RbCeZnSe3 (Cmcm); r2SCAN+rVV10; effective mass of electrons: 12.00 m0
C9H9ClO (Fdd2, no. 43); r2SCAN+rVV10; effective mass of electrons: 4.80 m0
RbInC2O6 (R-3, no. 148); r2SCAN; effective mass of electrons: 0.92 m0
CaMg14MnO16 (Pmmm); r2SCAN+U; effective mass of electrons: 0.37 m0
YAg2LiBr6 (R-3, no. 148); r2SCAN+rVV10; effective mass of electrons: 0.42 m0
Yb2P2O7 (C2/m); r2SCAN; effective mass of electrons: 0.67 m0
MnHCO3 (P2_1/c, no. 14); r2SCAN+U+rVV10; effective mass of electrons: 6.70 m0
PdSrF6 (R-3m, no. 166); r2SCAN; effective mass of electrons: 2.30 m0
BaPbCr2O8 (C2/m); r2SCAN; effective mass of electrons: 2.20 m0
PaLiBr4 (C2/m, no. 12); r2SCAN+rVV10; effective mass of electrons: 1.70 m0
InBiO3 (Pcca, no. 54); r2SCAN; effective mass of electrons: 0.34 m0
AlRbCs2As2 (Ibam, no. 72); r2SCAN+rVV10; effective mass of electrons: 0.22 m0
BaAs (C2/m, no. 12); r2SCAN+rVV10; effective mass of electrons: 0.69 m0
NiCdHgF6 (P-31c, no. 163); r2SCAN+U; effective mass of electrons: 0.49 m0
AlTl2LiF6 (Fm-3m, no. 225); r2SCAN; effective mass of electrons: 0.47 m0
double perovskite OsLa2LiO6; r2SCAN; effective mass of electrons: 3.10 m0